Calculated properties

At the DFT (r2SCAN) level, F on O's site in amorphous In-Ga oxide (In:Ga = 1:5) (charge +1, as a fluoride ion, with F bonded to Ga at 1.96 Å, Ga at 2.03 Å) (remark: a learned potential made the glass; it settled at another place or with other bonds) shows a highest harmonic wavenumber of the defect with the host atoms frozen of 410 cm-1 and a Bader charge on that F atom of -0.79 e. According to HISS, Mg on Ga's site with added H near the interface of amorphous HfO2 on amorphous InGaZnO4 (3.1 Å into the amorphous InGaZnO4 from interface 1) (remark: one site in one model; its depth differs with its charge; not checked against measurements) has an energy gain on capture of a free H atom (positive if bound), Fermi level at the a-InGaZnO4 valence band maximum of 6.75 eV and a binding energy of H relative to a free H atom (positive if bound), Fermi level at midgap of amorphous InGaZnO4 of 4.98 eV.